Simulation summary

1. thermal ALD of MoSi2 on Mo/Si-terminated tetragonal MoSi2(110) from MoBr4, then SiH4, then H2, doses: 10 Pa for 2 s then 100 Pa for 10 s then 100 Pa for 10 s, with 5 s purges: a mean-field microkinetic model on RPBE//rev-vdW-DF2 (worse than guessing on published processes) (remark: this model missed its lab check; growth from the precursor alone may be false; self-limited growth) net GPC (Mo, 200 °C) 0.95 atoms/nm², net GPC (Si, 200 °C) 1.9 atoms/nm²
2. Mo thermal ALD on Mo(321) (precursor: Mo(allyl)Cp(CO)2, reactant: O2), doses: 10 Pa for 2 s then 100 Pa for 10 s, with 5 s purges: a mean-field microkinetic model on r2SCAN+rVV10//rev-vdW-DF2 (worse than guessing on published processes) (remark: this model missed its lab check; the growth of metal is probably false, as such processes give oxides; every site acts as a step edge in the model; the precursor already loosens a ligand as it lands; the model has no sink for the precursor's carbon, so any that stays limits growth; saturation is unsure, as dense layers rebuild the surface; self-limited growth, with solid MoO2 favoured) net GPC (Mo, 200 °C) 3.1 atoms/nm², net GPC (Mo, 300 °C) 2.5 atoms/nm²
3. thermal AB-cycle ALD of Mo5Si3 (A = MoCl5, B = SiH2I2) on Si-terminated Mo5Si3(110), doses: 10 Pa for 2 s then 100 Pa for 10 s, with 5 s purges: a mean-field microkinetic model on rev-vdW-DF2 (worse than guessing on published processes) (remark: this model missed its lab check; some by-products' volatility is assumed; no growth of Mo5Si3; that may be false, as this functional puts deposition too far uphill; the amount may depend on the film's assumed reach) net GPC (Mo, 200 °C) 0.00 atoms/nm², net GPC (Si, 200 °C) 0.00 atoms/nm², net GPC (Mo, 300 °C) 0.00 atoms/nm², net GPC (Si, 300 °C) 0.00 atoms/nm², net GPC (Mo, 400 °C) 0.00 atoms/nm², net GPC (Si, 400 °C) 0.00 atoms/nm²